DFT results

Within r²SCAN fit to orders, mean field, ZrCuSiAs-type LaMnAsO (P4/nmm) (transition: Néel) is found to have a mean-field Néel temperature by the fit to orders of 1416 K.
CsMn2AsPo (I4mm, No. 107) (transition: Néel) was studied in r²SCAN+rVV10 fit to orders, mean field, where its mean-field Néel temperature by the fit to orders equals 1112 K.
Within r²SCAN+rVV10 fit to orders, mean field, CsCoO2 (Cmce, No. 64) (transition: Néel) is found to have a mean-field Néel temperature by the fit to orders of 1243 K.
Ni2Mn3O8 (P63mc, No. 186) (transition: Néel) was studied in r²SCAN+U fit to orders, where its mean-field Néel temperature by the fit to orders equals 208 K, its Curie-Weiss temperature by the fit to orders equals -31 K, its magnon bandwidth by the fit to orders equals 74 meV and its magnon speed by the fit to orders equals 3.9 km/s.
Within r²SCAN fit to orders, Sr3Cu2Cr2O5S2 (I4/mmm, No. 139) (transition: Néel) is found to have a mean-field Néel temperature by the fit to orders of 361 K, a Curie-Weiss temperature by the fit to orders of -425 K, a magnon bandwidth by the fit to orders of 58 meV and a magnon speed by the fit to orders of 14.3 km/s.
LiCoF4 (I41md, No. 109) (transition: Néel) was studied in r²SCAN+U fit to orders, where its mean-field Néel temperature by the fit to orders equals 125 K, its Curie-Weiss temperature by the fit to orders equals -152 K, its magnon bandwidth by the fit to orders equals 17 meV and its magnon speed by the fit to orders equals 5.2 km/s.
Rb2HgMnCl6 (Fm-3m, No. 225) (transition: Néel) was studied in r²SCAN+U fit to orders, mean field, where its mean-field Néel temperature by the fit to orders equals 42 K.
FeSbO4 (I41md, No. 109) (transition: Néel) was studied in r²SCAN+U fit to orders, where its mean-field Néel temperature by the fit to orders equals 337 K, its Curie-Weiss temperature by the fit to orders equals -495 K, its magnon bandwidth by the fit to orders equals 37 meV and its magnon speed by the fit to orders equals 10.7 km/s.
Within r²SCAN+U+rVV10 fit to orders, mean field, WBI2Cl4 (Pmma, No. 51) (transition: Néel) is found to have a mean-field Néel temperature by the fit to orders of 828 K.
RbVF3 (P63/mmc, No. 194) (transition: Néel) was studied in r²SCAN+U fit to orders, mean field, where its mean-field Néel temperature by the fit to orders equals 385 K.
CrVBr4 (C2/c, No. 15) (transition: Néel) was studied in r²SCAN+U+rVV10 fit to orders, mean field, where its mean-field Néel temperature by the fit to orders equals 73 K.
NaMnPO4 (R-3) (transition: Néel) was studied in r²SCAN+U fit to orders, mean field, where its mean-field Néel temperature by the fit to orders equals 316 K.
Within r²SCAN+U fit to orders, γ-NaFeO2 (transition: Néel) is found to have a mean-field Néel temperature by the fit to orders of 1155 K, a Curie-Weiss temperature by the fit to orders of -1219 K, a magnon bandwidth by the fit to orders of 119 meV and a magnon speed by the fit to orders of 35.6 km/s.
Within r²SCAN+rVV10 fit to orders, mean field, Mn(NH3)S (P21/m, No. 11) (transition: Néel) is found to have a mean-field Néel temperature by the fit to orders of 849 K.
orthorhombic perovskite NaMnF3 (transition: Néel) was studied in r²SCAN+U fit to orders, mean field, where its mean-field Néel temperature by the fit to orders equals 87 K.
PbBiCuFe2S6 (Cm, No. 8) (transition: Néel) was studied in r²SCAN fit to orders, where its mean-field Néel temperature by the fit to orders equals 1685 K, its Curie-Weiss temperature by the fit to orders equals -1605 K, its magnon bandwidth by the fit to orders equals 194 meV and its magnon speed by the fit to orders equals 73.8 km/s.
Within r²SCAN fit to orders, mean field, BaCoMnOS2 (P21/m, No. 11) (transition: Néel) is found to have a mean-field Néel temperature by the fit to orders of 836 K.
Within r²SCAN+U fit to orders, mean field, Ba2Mn2O5 (I4/mmm, No. 139) (transition: Néel) is found to have a mean-field Néel temperature by the fit to orders of 482 K.
Within r²SCAN+U fit to orders, mean field, TiCl2F (Immm, No. 71) (transition: Néel) is found to have a mean-field Néel temperature by the fit to orders of 45 K.
Within r²SCAN+U fit to orders, RbCoO2 (I-42d, No. 122) (transition: Néel) is found to have a mean-field Néel temperature by the fit to orders of 1158 K, a Curie-Weiss temperature by the fit to orders of -1452 K, a magnon bandwidth by the fit to orders of 150 meV and a magnon speed by the fit to orders of 47.3 km/s.
Within r²SCAN fit to orders, mean field, Cr2O3 (R-3c) (transition: Néel) is found to have a mean-field Néel temperature by the fit to orders of 404 K.
Mn2CrBrCl5 (Pmn21) (transition: Néel) was studied in r²SCAN+U+rVV10 fit to orders, mean field, where its mean-field Néel temperature by the fit to orders equals 108 K.
Within r²SCAN+U fit to orders, KMo2F7 (Fm-3m) (transition: Néel) is found to have a mean-field Néel temperature by the fit to orders of 368 K, a Curie-Weiss temperature by the fit to orders of -376 K, a magnon bandwidth by the fit to orders of 64 meV and a magnon speed by the fit to orders of 22.6 km/s.